According to PET-OMat-S (machine-learned potential), the (110) surface plane of orthorhombic ScInZnSe3 (space group Cmcm) (slab thickness = 11.2 Å) has a surface energy per unit area of 0.33 J m-2.
According to PBEsol, the (100) surface plane of orthorhombic SrO3 (space group Aea2) (slab thickness = 17.6 Å) has a surface energy per unit area of 0.50 J m-2.
At the PBEsol level, the (100) surface plane of orthorhombic NaBF4 (slab thickness = 3.4 Å) shows a surface energy per unit area of 0.13 J m-2.
According to PBEsol, the (001) surface of CoPt4Cu5 (space group P-1) (11.3 Å film) has a surface energy per unit area of 2.10 J m-2.
According to HSE06, the (100) surface plane of tetragonal IrCuZnGa (space group I-4m2) (slab thickness = 7.6 Å) (remark: doubtful: it includes the strain energy of another functional's geometry) has a surface energy per unit area of 1.50 J m-2.
Measurements on Ag (Fm-3m) find a mean surface energy of 1.12 J/m² (at the melting point). According to r²SCAN, the (311) surface plane of fcc Ag (slab thickness = 4.9 Å) has a surface energy per unit area of 1.05 J m-2.
According to PBEsol, the (010) surface plane of monoclinic Mo2P3As (space group Cm) (slab thickness = 9.4 Å) has a surface energy per unit area of 2.44 J m-2.
According to r2SCAN+SOC, the (001) surface of Zr4CuSe4S4 (space group F-43m) (10.4 Å film) (remark: doubtful: it includes the strain energy of another functional's geometry) has a surface energy per unit area of 0.48 J m-2.
At the PBEsol level, the (110) surface plane of orthorhombic Rh3Co7 (space group Amm2) (slab thickness = 3.9 Å) shows a surface energy per unit area of 2.69 J m-2.
According to HISS, the (010) surface plane of orthorhombic PtNi5Al6 (space group Cmmm) (slab thickness = 18.5 Å) (remark: doubtful: it includes the strain energy of another functional's geometry) has a surface energy per unit area of 1.85 J m-2.
According to r²SCAN, the (001) surface plane of monoclinic PdPtAs4 (space group P21/c) (slab thickness = 6.0 Å) has a surface energy per unit area of 0.91 J m-2.
At the r²SCAN level, the (010) surface plane of triclinic RbSbF3Br (space group P-1) (slab thickness = 13.6 Å) shows a surface energy per unit area of 0.15 J m-2.
At the PBEsol level, the (110) surface of Ti4TaRu (space group C2/m) (11.6 Å film) shows a surface energy per unit area of 2.32 J m-2.
At the PET-OMat-S (machine-learned potential) level, the (10-10) surface plane of rhombohedral Cs2InBiI6 (space group R-3) (slab thickness = 7.7 Å) shows a surface energy per unit area of 0.08 J m-2.
At the PBEsol level, the (110) surface of NbCrN (space group P4/nmm) (10.6 Å film) shows a surface energy per unit area of 2.23 J m-2.
At the PBEsol level, the (010) surface plane of orthorhombic GaAlAsSb (space group Pmc21) (slab thickness = 14.4 Å) shows a surface energy per unit area of 0.50 J m-2.